DFT results

trigonal PdNi₂ [P-3m1], under biaxial strain of -0.75% in the (0001) plane | rMS-RPBEl | magnetic moment: 0.60 Bohr magnetons per atom
orthorhombic Co₅Pd₃ [Pmm2] | DFT (r2SCAN) | magnetic moment: 1.32 Bohr magnetons per atom
tetragonal FeCo₂Ni [I4/mmm], same cell size and shape as FePt₂Ni | DFT (PBEsol) | magnetic moment: 1.74 Bohr magnetons per atom
NiWO4 [P2/c], +1.5% uniaxial strain along [010] | mBEEF | magnetic moment: 0.33 Bohr magnetons per atom
CrC [Fm-3m], -2% biaxial strain in the (001) plane | DFT (r2SCAN) (remark: doubtful) | magnetic moment: 0.93 Bohr magnetons per atom
tetragonal Ir₃Co [I4/mmm] | HSE12s | magnetic moment: 0.73 Bohr magnetons per atom
AuCu3-type USn₃ | DFT (r2SCAN) (remark: not the ground state; doubtful) | magnetic moment: 0.62 Bohr magnetons per atom
tetragonal LiCa₂RuO₆ [I4/m] | PBEsol+SOC | magnetic moment: 0.07 Bohr magnetons per atom
HfCrPt6 [P4/mmm] | r2SCAN-L | magnetic moment: 0.40 Bohr magnetons per atom
tetragonal Fe₂B [I4/mcm], under biaxial strain of +2.4% in the (001) plane | PBEsol+SOC | magnetic moment: 1.16 Bohr magnetons per atom [experimental value: unstrained Fe2B (I4/mcm): saturation moment per atom = 1.27 μB (extrapolated to 0 K)]
Ni5FeCo4 [P4/mmm], on the lattice of Mn5FeCo4 | DFT (r2SCAN) | magnetic moment: 1.48 Bohr magnetons per atom
BaEu4Y4 [I4/mmm] | hybrid DFT (HSE06) | magnetic moment: 3.65 Bohr magnetons per atom
hexagonal Cr₃GaC₂ [P6₃/mmc], uniaxially strained by +0.5% along [11-20] | HSEsol | magnetic moment: 1.03 Bohr magnetons per atom
Mg2MoInO6 [R3], +2% biaxial strain in the (0001) plane | DFT (PBEsol) | magnetic moment: 0.10 Bohr magnetons per atom
HfFe4Zr [F-43m], +1% uniaxial strain along [001] | DFT (PBEsol) | magnetic moment: 0.98 Bohr magnetons per atom
tetragonal Ta₄ZrFe₅ [P4/mmm], at a pressure of 6 GPa | DFT (PBEsol) | magnetic moment: 0.36 Bohr magnetons per atom
orthorhombic Sc₂MnZn [Cmmm], 120° spin spiral | WC | magnetic moment: 0.00 Bohr magnetons per atom
UNi5Al2 [I4/mmm] | DFT-LDA | magnetic moment: 0.13 Bohr magnetons per atom
tetragonal MnNi₁₂Ag₃ [P4/mmm] | DFT (PBEsol) | magnetic moment: 0.57 Bohr magnetons per atom
CaMnAsH [P4/nmm], at 15 GPa | v2-sregTM | magnetic moment: 0.42 Bohr magnetons per atom
Mn3Pd5 [P2/m] | hybrid DFT (HSE06) | magnetic moment: 0.00 Bohr magnetons per atom
USn [R-3m], +1.6% uniaxial strain along [0001] | DFT-LDA | magnetic moment: 0.87 Bohr magnetons per atom
trigonal Co₂Pt₇ [P-31m] | DFT (r2SCAN) | magnetic moment: 0.72 Bohr magnetons per atom
trigonal Hf₂TaV₃C₄ [P-3m1], same cell size and shape as Ti₂TaV₃C₄ | optB88-vdW+SOC | magnetic moment: 0.17 Bohr magnetons per atom